{"compound": "Y5Rh2Pd", "space_group": "Fmmm, #69", "system": "neutral Pd-on-Rh antisite (Pd_Rh), 32-atom cell, μi = μi(pure element)", "method": "DFT-r2SCAN", "defect formation energy [eV]": 0.11}
{"compound": "TiWCu", "system": "(100)-oriented film, ~8 Å thick, indexed on the ordered crystal's axes", "method": "DFT-HSE06", "electron work function [eV]": 3.80}
{"compound": "Sc2V2Ge2N", "space_group": "I4/mmm, #139", "system": "Sn dopant on a Ge site (Sn_Ge), 1 out of 10", "method": "DFT-r2SCAN", "remark": "doubtful: the cells may differ in a second way, such as a distortion that only some of them made, so their differences needn't come from the stated change", "length of lattice vector a [Å]": 3.922, "c-axis length [Å]": 14.09, "average distance from the dopant site to its 9 nearest neighbors [Å]": 2.913, "change in average atomic volume [%]": 1.653}
{"compound": "GdNi4Ge", "space_group": "Cmmm", "method": "DFT-r2SCAN", "polycrystalline P-wave velocity [km/s]": 5.209, "S-wave velocity of the polycrystalline material [km/s]": 2.743, "θD^el [K]": 380.3}
{"compound": "Cs3KSc2In2O8", "space_group": "C2/m, #12", "method": "DFT-r2SCAN", "E_form [eV/atom]": -2.26}
{"compound": "LuFe4Ge2", "space_group": "P42/mnm", "system": "(100) surface, 7.0 Å film", "method": "HSE12", "remark": "doubtful: it includes the strain energy of another functional's geometry", "surface energy [J/m^2]": 1.73}
{"compound": "TaIr2Co", "space_group": "Ama2, #40", "method": "BLYP", "density of states N(E) averaged over approximately EF ± 0.4 eV [states/eV per atom]": 0.677}
{"compound": "MgPd7Sb2As2", "space_group": "C2/m, #12", "system": "neutral Pd monovacancy (V_Pd) (12-fold site), supercell size: 48 atoms", "method": "DFT-PBEsol", "density of states N(E) averaged over approximately EF ± 0.4 eV [states/eV per atom]": 0.452}
{"compound": "Ga2NAs", "space_group": "R3m, #160", "system": "neutral N monovacancy (V_N), supercell size: 28 atoms", "method": "DFT-r2SCAN", "remark": "doubtful", "density of states N(E) averaged over approximately EF ± 0.4 eV [states/eV per atom]": 0.153}
{"compound": "LaYSc2Pt4", "space_group": "P4/mmm, #123", "method": "DFT (LDA)", "density of states N(E) averaged over approximately EF ± 0.4 eV [states/eV per atom]": 0.691}
{"compound": "Mg3Y3PtGa2", "space_group": "P31m, #157", "system": "neutral Y monovacancy (V_Y), supercell size: 27 atoms", "method": "DFT-r2SCAN", "density of states N(E) averaged over approximately EF ± 0.4 eV [states/eV per atom]": 0.715}
{"compound": "KYTe2", "space_group": "R-3m, #166", "method": "DFT-HSE06", "theoretical largest Eg near the Fermi energy [eV]": 2.027, "theoretical occupied-unoccupied gap [eV]": 2.027}
{"compound": "TiRuZn", "space_group": "I4mm", "system": "neutral Ru vacancy, 27-atom cell", "method": "DFT-r2SCAN", "average nearest-neighbor outward relaxation at the defect site [Å]": -0.017, "largest atomic shift in the host crystal [Å]": 0.120}
{"compound": "B5PAs2Sb2", "space_group": "Imm2, #44", "method": "HISS", "theoretical electronic band gap [eV]": 1.34}
{"compound": "Y3GeTe2", "space_group": "C2/m", "system": "I substituting for Te (site 1 of 3), 1 in 12", "method": "DFT-PBEsol", "density of states N(E) averaged over approximately EF ± 0.4 eV [states/eV per atom]": 0.343}
{"compound": "MgTi2Sn", "space_group": "P4/mmm, #123", "system": "Au dopant on a Mg site (Au_Mg), 1 out of 8", "method": "DFT-HSE06", "energy of substitution [eV]": -0.80}